DFT results

compound, symmetry, system, functional, remark, result
orthorhombic Ni-Pt-Al compound NiPtAl, "Pnma, No. 62", -, PBEsol, -, bulk modulus B 207 GPa
cubic hafnium germanide HfGe, "Fm-3m, No. 225", -, r2SCAN-L, -, mean atomic volume 19.9 Å^3/atom
monoclinic LiAlSiGeO6, "P2, No. 3", -, LDA, -, enthalpy of formation -2.66 eV atom⁻¹
monoclinic Sr-Ca-Zn compound SrCa3Zn, "Cm, No. 8", "(010) surface, film thickness 8.2 Å", AM05, doubtful: it includes the strain energy of another functional's geometry, specific surface energy 0.77 J m-2